otherwise Cl-passivated Si(001)-(2 × 1) surface, reaction SiH3Cl(g) → SiH3* + Cl* (dissociative adsorption) at the two atoms of one dimer (bare Si and bare Si), lateral cell size 2.36 nm² by r2SCAN+rVV10 -> change in outward electric dipole moment per cell on forming the activated complex from the unreacted surface 0.27 e Å, q_Hirshfeld(reacting Cl) at the TS 0.05 e, change in the cell's outward dipole (with the products adsorbed, from the surface before the step) 0.06 e Å